Computed values

formula  space group  method  remark  ΔH_mix relative to Y2CaSe4 (Fd-3m) and Y2CdSe4 (Fd-3m) [meV per atom]
Y4CaCdSe8  F-43m  r2SCAN  doubtful: it includes the strain energy of another functional's geometry  2.461